r2SCAN+rVV10 predicts that the added Al atom (originally bonded to 5 F) carrying 3 NMe2 (the surface has 3 F fewer) on α-AlF3(01-12) with one added AlF3 unit (1.92 nm² cell) has a Bader charge on Al of 2.55 e, a total Bader charge on the ligands of -2.35 e, an outward displacement Δz of the aluminum atom of 0.16 angstrom, a minimum bond length of the Al atom to the surface of 1.88 angstrom and a remaining surface coordination of the Al atom, ligands excluded of 2.
r2SCAN+rVV10 gives a top Al atom (originally bonded to 3 O) carrying 2 HCOO (the surface has 2 H on its O atoms) on clean α-Al2O3(0001) (A = 1.37 nm² per surface cell) a Bader charge on Al of 2.61 e, a total Bader charge on the ligands of -1.79 e, an outward displacement Δz of the aluminum atom of 1.08 angstrom, a minimum bond length of the Al atom to the surface of 1.81 angstrom and a remaining surface coordination of the Al atom, ligands excluded of 4.